DFT results

Q: What does LDA give for anatase-type TiO2 with Ti-site co-doping by 2 Y and 1 W per 8 formula units (lowest arrangement found, stress-free, space group P1, the ideal anatase cell's axes a ≤ b) (remark: the same calculation in PBEsol on the r2SCAN+rVV10 structure missed its lab check; the anatase cell is partly reconstructed)?
A: The electronic dielectric constant along a is 5.52, the b-axis optical permittivity is 5.84 and the ε_∞ (E ∥ c) is 5.06.

Q: What does PBEsol give for anatase-type TiO2 with Ti-site co-doping by 2 La and 1 W per 8 formula units (lowest arrangement found, stress-free, space group P1, the ideal anatase cell's axes a ≤ b) (remark: the same calculation in PBEsol on the r2SCAN+rVV10 structure missed its lab check; the anatase cell is probably only metastable; the anatase cell is partly reconstructed)?
A: The electronic dielectric constant along a is 5.28, the b-axis optical permittivity is 5.49 and the ε_∞ (E ∥ c) is 4.91.

Task: estimate the LDA result for perovskite SrTiO3 with 6 Sn for Ti in 8 formula units (one quasi-random cell, stress-free, space group P21, pseudocubic axes a ≤ b ≤ c) (remark: the same calculation in PBEsol on the r2SCAN+rVV10 structure missed its lab check).
Answer: electronic dielectric constant along a 4.63, b-axis optical permittivity 4.59 and ε_∞ (E ∥ c) 4.65

Task: estimate the PBEsol result for a rutile TiO2/SiO2 (110) superlattice (1 and 3 cation planes in turn, stress-free, space group Pmm2, the ideal rutile cell's axes a ≤ b) (remark: the same calculation in PBEsol on the r2SCAN+rVV10 structure missed its lab check; its symmetry isn't settled).
Answer: electronic dielectric constant along a 4.35, b-axis optical permittivity 4.35 and ε_∞ (E ∥ c) 4.89

Q: What does PBEsol on r²SCAN+rVV10 geometries give for perovskite SrTiO3 with 4 Sn for Ti in 8 formula units (one quasi-random cell, stress-free, space group Cc, pseudocubic axes a ≤ b ≤ c) (remark: this method missed its lab check)?
A: The electronic dielectric constant along a is 5.03, the b-axis optical permittivity is 5.00 and the ε_∞ (E ∥ c) is 5.00.

Q: What does PBEsol give for the perovskite compound SrSnO3 ((001) film at +1% biaxial strain, space group Pnma, pseudocubic axes a ≤ b) (remark: the same calculation in PBEsol on the r2SCAN+rVV10 structure missed its lab check)?
A: The electronic dielectric constant along a is 4.57, the b-axis optical permittivity is 4.57 and the ε_∞ (E ∥ c) is 4.51.

Q: What does PBEsol on r²SCAN+rVV10 geometries give for perovskite SrTiO3 with 1 Ca for Ti and 1 O vacancy in 4 formula units (lowest arrangement found, stress-free, space group Cm, pseudocubic axes a ≤ b ≤ c) (remark: this method missed its lab check; the perovskite cell is partly reconstructed)?
A: The electronic dielectric constant along a is 4.82, the b-axis optical permittivity is 4.79 and the ε_∞ (E ∥ c) is 4.54.

Q: What does LDA give for TiO2 in the rutile structure ((100) film strained 50% of the way to the lattice of SnO2, space group Pnn2, the ideal rutile cell's axes) (remark: the same calculation in PBEsol on the r2SCAN+rVV10 structure missed its lab check)?
A: The electronic dielectric constant along a is 7.20, the b-axis optical permittivity is 7.61 and the ε_∞ (E ∥ c) is 7.98.

Q: What does LDA give for Zr-substituted perovskite SrTiO3 (1 Zr on Ti sites per 4 formula units) ((001) film at +1% biaxial strain, space group P1, pseudocubic axes a ≤ b) (remark: the same calculation in PBEsol on the r2SCAN+rVV10 structure missed its lab check; for one orientation of the dopants)?
A: The electronic dielectric constant along a is 5.54, the b-axis optical permittivity is 5.54 and the ε_∞ (E ∥ c) is 5.61.

Task: estimate the PBEsol result for perovskite SrTiO3 with 2 Al for Ti and 1 O vacancy in 8 formula units (lowest arrangement found, stress-free, space group Amm2, pseudocubic axes a ≤ b ≤ c) (remark: the same calculation in PBEsol on the r2SCAN+rVV10 structure missed its lab check).
Answer: electronic dielectric constant along a 5.55, b-axis optical permittivity 5.55 and ε_∞ (E ∥ c) 5.63

Q: What does PBEsol on r²SCAN+rVV10 geometries give for oxygen-deficient Al-doped rutile TiO2 (2 Ti-site Al and 1 O vacancy in 16 f.u.) (lowest arrangement found, (100) film at -1% biaxial strain, space group Cm, the ideal rutile cell's axes) (remark: this method missed its lab check; the rutile cell can't hold a distortion that may lower it)?
A: The electronic dielectric constant along a is 6.25, the b-axis optical permittivity is 6.12 and the ε_∞ (E ∥ c) is 7.64.

Q: What does PBEsol on r²SCAN+rVV10 geometries give for the Sr2TiO4 member of the Ruddlesden-Popper homologous series ((001) film clamped to the lattice of SrMoO3, space group Fmm2, the ideal Ruddlesden-Popper cell's axes a ≤ b) (remark: this method missed its lab check)?
A: The electronic dielectric constant along a is 5.04, the b-axis optical permittivity is 5.04 and the ε_∞ (E ∥ c) is 4.83.

Q: What does LDA give for Ba-substituted perovskite SrTiO3 (4 Ba on Sr sites per 8 formula units) (one quasi-random cell, (001) film clamped to the lattice of LaNiO3, space group P42mc, pseudocubic axes a ≤ b) (remark: the same calculation in PBEsol on the r2SCAN+rVV10 structure missed its lab check; functionals give different forms of the perovskite cell; for one orientation of the dopants)?
A: The electronic dielectric constant along a is 6.05, the b-axis optical permittivity is 6.05 and the ε_∞ (E ∥ c) is 5.12.

Task: estimate the PBEsol result for Ruddlesden-Popper Ba2HfO4 (stress-free, space group I4/mmm, the ideal Ruddlesden-Popper cell's axes a ≤ b) (remark: the same calculation in PBEsol on the r2SCAN+rVV10 structure missed its lab check).
Answer: electronic dielectric constant along a 4.40, b-axis optical permittivity 4.40 and ε_∞ (E ∥ c) 4.54

Q: What does LDA give for MgO with the sodium chloride structure ((111) film clamped to the lattice of TiN, space group R-3m, pseudocubic axes a ≤ b ≤ c) (remark: the same calculation in PBEsol on the r2SCAN+rVV10 structure missed its lab check; functionals give different space groups)?
A: The electronic dielectric constant along a is 3.11, the b-axis optical permittivity is 3.11 and the ε_∞ (E ∥ c) is 3.11.

Task: estimate the LDA result for Te-doped anatase TiO2 (2 Te replacing Ti per 8 f.u.) (one quasi-random cell, stress-free, space group P-1, the ideal anatase cell's axes a ≤ b) (remark: the same calculation in PBEsol on the r2SCAN+rVV10 structure missed its lab check).
Answer: electronic dielectric constant along a 5.63, b-axis optical permittivity 6.37 and ε_∞ (E ∥ c) 6.30

Q: What does LDA give for the perovskite compound PbTiO3 ((001) film at -2% biaxial strain, space group P4mm, pseudocubic axes a ≤ b) (remark: the same calculation in PBEsol on the r2SCAN+rVV10 structure missed its lab check)?
A: The electronic dielectric constant along a is 7.61, the b-axis optical permittivity is 7.61 and the ε_∞ (E ∥ c) is 7.02.

Q: What does PBEsol on r²SCAN+rVV10 geometries give for the Ca2ZrO4 member of the Ruddlesden-Popper homologous series (stress-free, space group Pbca, the ideal Ruddlesden-Popper cell's axes a ≤ b) (remark: this method missed its lab check)?
A: The electronic dielectric constant along a is 4.21, the b-axis optical permittivity is 4.21 and the ε_∞ (E ∥ c) is 4.10.

Task: estimate the PBEsol on r²SCAN+rVV10 geometries result for the perovskite compound CaTiO3 ((111) film at -2% biaxial strain, space group P21/c, pseudocubic axes a ≤ b ≤ c) (remark: this method missed its lab check).
Answer: electronic dielectric constant along a 6.27, b-axis optical permittivity 6.25 and ε_∞ (E ∥ c) 6.25

Q: What does PBEsol give for the perovskite compound LaAlO3 ((001) film at +2% biaxial strain, space group Imma, pseudocubic axes a ≤ b) (remark: the same calculation in PBEsol on the r2SCAN+rVV10 structure missed its lab check)?
A: The electronic dielectric constant along a is 4.81, the b-axis optical permittivity is 4.81 and the ε_∞ (E ∥ c) is 4.67.

Task: estimate the LDA result for perovskite SrTiO3 ((001) film clamped to the lattice of SrRuO3, space group P1, pseudocubic axes a ≤ b) (remark: the same calculation in PBEsol on the r2SCAN+rVV10 structure missed its lab check; its symmetry isn't settled).
Answer: electronic dielectric constant along a 6.23, b-axis optical permittivity 6.35 and ε_∞ (E ∥ c) 6.32

Q: What does LDA give for anatase TiO2 with 1 Zn for Ti and 2 Sb for Ti in 8 formula units (lowest arrangement found, stress-free, space group P2, the ideal anatase cell's axes a ≤ b) (remark: the same calculation in PBEsol on the r2SCAN+rVV10 structure missed its lab check)?
A: The electronic dielectric constant along a is 5.60, the b-axis optical permittivity is 5.60 and the ε_∞ (E ∥ c) is 5.32.

Task: estimate the PBEsol on r²SCAN+rVV10 geometries result for a rutile TiO2/SiO2 (001) superlattice (7 and 1 cation planes in turn, stress-free, space group C2/m, the ideal rutile cell's axes a ≤ b) (remark: this method missed its lab check).
Answer: electronic dielectric constant along a 6.78, b-axis optical permittivity 6.78 and ε_∞ (E ∥ c) 8.08

Task: estimate the PBEsol result for rutile-phase TiO2 containing 2 Ga and 1 W in place of Ti atoms per 8 formula units (lowest arrangement found, stress-free, space group C2, the ideal rutile cell's axes a ≤ b) (remark: the same calculation in PBEsol on the r2SCAN+rVV10 structure missed its lab check).
Answer: electronic dielectric constant along a 6.24, b-axis optical permittivity 6.24 and ε_∞ (E ∥ c) 7.14